Simulation summary

Sr2HfTiO6(100) slab in I4/m, tetragonal, d_slab = 11.2 Å; PBEsol; electron affinity χ: 3.24 eV